{"formula": "Cu2ZnGeTe4", "sg": "I-42m, No. 121", "case": "uniaxial [100] strain of -1.5%", "xc": "PBEsol", "energy relative to the unstrained cell [meV/atom]": 0.832, "uniaxial stress, positive in tension [GPa]": -0.653}
{"formula": "Sc2InGaO6", "sg": "P-3m1", "case": "-3% uniaxial strain along [0001], other dimensions held", "xc": "SG4", "remark": "without LO-TO splitting", "highest zone-center phonon [cm-1]": 676}